Computed values

Formula, Space group, Method, Result
rhombohedral CuZnSe2, R3m, r2SCAN meta-GGA, hyperbolic window width 0.00 eV; avg. Im ε_inter for λ from 800 to 2500 nm 12
monoclinic MnV2O6, C2/c, r2SCAN+U shifted to the HSE06 gap, calculated absorption onset relative to the band gap 0.07 eV; photon energy hν at the 10 per micron onset of direct absorption 2.89 eV; optical absorption coefficient for vertical transitions at a wavelength of 589 nm 0.00 per μm; ideal PCE at 0.5 μm absorber thickness (direct transitions only) 8.0 %
monoclinic Cu3Zn2Ga8, P2/m, r2SCAN meta-GGA, real part of the dielectric constant at a wavelength of 633 nm -27; ε″(633 nm) 31
monoclinic RhInSn3, C2/m, r2SCAN meta-GGA, real part of the dielectric constant at a wavelength of 633 nm -6.1; ε″(633 nm) 37
monoclinic Mg2Pt2Al, C2/c, r2SCAN meta-GGA, product of resistivity and electron mean free path along the least favourable axis 33.0 ×10⁻¹⁶ Ω m²
SrGaGe3, P21/m, r2SCAN meta-GGA, imaginary part of the interband dielectric function at 0.5 eV 3.9; imaginary part of the interband dielectric function at 0.75 eV 9.5; imaginary part of the interband dielectric function at 1 eV 11; imaginary part of the interband dielectric function at 1.25 eV 13; imaginary part of the interband dielectric function at 1.5 eV 17; imaginary part of the interband dielectric function at 2 eV 17
monoclinic Sc6As3P2Te, C2/m, r2SCAN meta-GGA, imaginary part of the interband dielectric function at 3 eV 12; imaginary part of the interband dielectric function at 5 eV 9.4
tetragonal Ba3SnTe4, P4/mmm, r2SCAN meta-GGA, r2SCAN band gap before spin-orbit correction 1.17 eV